Computed values

We ran r²SCAN on r²SCAN+rVV10 geometries on a C atom (in C12H34N4Zr; bonded to 2 H, N and C; one of 4 alike) of reacted Zr(NEtMe)4 (turned into C12H34N4Zr (with H2 from the slab, on O)) on α-cristobalite SiO2(101) slab with single (Q3) silanols at a coverage of 4.9 nm⁻² (adsorbed at an areal density of 0.61/nm²) (remark: other products may be lower) and found that its initial-state Bader charge of C (no core hole) is 0.39 e, its q_Bader(C) with the core hole (hole charge included) is -0.72 e, its adsorbate Bader electron gain in the core-hole state (overstates charge transfer) is 0.08 and its max–min spread in initial-state C 1s chemical shifts among like atoms is 0.53 eV.